Simulation summary

[r2SCAN+rVV10] S3SiSn [R3c, rhombohedral] (remark: doubtful: the cell and its end members may not have kept one structure): energy relative to the composition-weighted average of Si2S3 and Sn2S3 in their R-3 forms = -100.3 meV/atom